DFT results

According to DFT (r2SCAN), In-site Hf (Hf_In) in w-InN (1/18 substitution) (remark: doubtful) has a substitution energy of -3.57 eV.
According to hybrid DFT (HSE06), GaRh₂Sc₄ (space group R3̄m, rhombohedral) has a density of states within about 0.4 eV of the Fermi energy of 0.415 states/eV per atom.
According to AM05, Se-site S (S_Se) (next to 3 Be and 1 Mg) in Be₂MgSe₃ (space group Cc, monoclinic) (dopant: S, 16.7%) has a calculated largest E_g near the Fermi energy of 2.580 eV and a calculated HOMO-LUMO gap of 2.580 eV.
At the AM05 level, Ba₂O₇Si₂Zn (space group C2/c, monoclinic) (remark: doubtful: it includes the strain energy of another functional's geometry) shows an E_f of -2.75 eV/atom.
At the HISS level, the Cd₂Rb₂SSe₂ (110) surface (space group C2/m, monoclinic) (thickness t = 4.1 Å) shows a calculated smallest valence-to-conduction band gap at the same k-point of 3.308 eV.
At the DFT (PBEsol) level, the CdMgS₂ (010) surface (space group Pmmn, orthorhombic) (thickness t = 13.2 Å) shows a surface formation energy of 0.44 J/m².
According to r²SCAN+rVV10, a neutral vacancy on the O sublattice (V_O) (next to 1 Pd) in O₃PdRa₂ (space group Immm, orthorhombic) (30 atoms per supercell, pure elements as reference) (remark: doubtful: it includes the strain energy of another functional's geometry) has an E_f of 3.72 eV.
At the SCAN+rVV10 level, a neutral Au-on-Sn antisite (Au_Sn) in AuSn₂Zr₆ (space group P31m, trigonal) (27-site supercell) shows a density of states within about 0.4 eV of the Fermi energy of 1.056 states/eV per atom.
At the DFT (r2SCAN) level, neutral interstitial F (Fᵢ) in C₂GeSi₃ (space group P4̄m2, tetragonal) (48 atoms per supercell, pure elements as reference) (remark: doubtful: the cell, or its vacuum, may be too small for this result) shows an E_f of -1.87 eV.
At the DFT (r2SCAN) level, a neutral vacancy on the C sublattice (v_C) in CN₅Ta₅V (space group P3m1, trigonal) (48-site supercell) shows a mean outward displacement of first-shell atoms from the defect site of 0.034 Å and a maximum host-atom displacement Δr_max of 0.036 Å.
At the DFT (PBEsol) level, Nb-site W (W_Nb) (site 1 of 5) in Nb₁₄SnZn (space group P4/mmm, tetragonal) (1/28 substitution) shows a substitution energy of -0.14 eV.
According to DFT (r2SCAN), Al-site Fe (Fe_Al) in AlCa₃O (space group Pm3̄m, cubic) (dopant: Fe, 12.5%) (remark: doubtful) has a spin polarization near E_F of 5.29 % and a total spin moment m_s of the cell of 4.854 μ_B.
At the optB86b-vdW level, the Pt₃W (100) surface (space group Pmmn, orthorhombic) (thickness t = 9.1 Å) (remark: doubtful: it includes the strain energy of another functional's geometry) shows a surface formation energy of 2.32 J/m².
At the r²SCAN+D3(BJ) level, a sheet of BaSe2O5 (space group C2/c) (2 layers) shows a direction-averaged hole mass m_h (harmonic mean) of 3.437 m_0.
According to GW (G₀W₀@r²SCAN), CrFCl2 (space group Immm) has a calculated largest E_g near the Fermi energy of 4.294 eV and a calculated HOMO-LUMO gap of 4.294 eV.
According to DFT (PBEsol), the (010) surface of Cs2GeSeTe (space group P21/m) (6.6 Å film) has an avg. NN distance r_NN of 2.902 Å, a z_max − z_min of the slab's atomic positions of 4.671 Å and a minimum nearest-neighbour distance of 2.340 Å.